Simulation summary

| compound | symmetry | case | method | remark | defect formation enthalpy ΔHf [eV] |
|---|---|---|---|---|---|
| Au5SiSb | P4/mmm | Sb_i^0 defect, 28-atom cell, from the pure elements | r2SCAN | doubtful | 2.63 |
| magnesium cadmium zinc selenide Mg4CdZnSe6 | P2/m | V_Se^0 defect (site 2 of 4), 48-atom cell, from the pure elements | PBEsol | - | 2.29 |
| strontium aluminum bismuth oxide Sr2AlBiO6 | I4/m | V_O^0 defect (6-fold site), 30-atom cell, from the pure elements | r2SCAN | - | 2.83 |
| Ti3CN2 | P4/nmm | V_N^0 defect (site 2 of 2), 48-atom cell, from the pure elements | MS-B86bl | doubtful: it includes the strain energy of another functional's geometry | 2.50 |
| RbLiHgF6 | P312 | neutral Li interstitial, 27-atom cell, from the pure elements | r2SCAN+SOC | - | -6.46 |
| In4AlAs4Sb | I-4m2 | Al_As^0 defect (next to 4 In), 30-atom cell, from the pure elements | SG4 | doubtful: it includes the strain energy of another functional's geometry | 2.28 |
| Mg5Pd | P4/mmm | neutral Mg-on-Pd antisite, 24-atom cell, Pd-rich | PBEsol | - | 2.07 |
| TiNiSi-type MnNiGe | - | V_Ni^0 defect, 24-atom cell, from the pure elements | r2SCAN+rVV10 | doubtful: it includes the strain energy of another functional's geometry | 1.19 |
| bismuth iron aluminum oxide BiFeAl2O6 | R3 | V_Al^0 defect (site 2 of 2), 40-atom cell, from the pure elements | r2SCAN+rVV10 | not the ground state | 9.28 |
| intermetallic ScTaFe4 | F-43m | V_Sc^0 defect, 24-atom cell, from the pure elements | HSE06 | doubtful: it includes the strain energy of another functional's geometry | 4.05 |
| ThPt4Ge12 | Im-3 | neutral Ge vacancy, 34-atom cell, from the pure elements | r2SCAN | - | 1.75 |
| titanium manganese oxide TiMn2O6 | P-31m | V_O^0 defect, 27-atom cell, from the pure elements | PBEsol | not the ground state | 3.57 |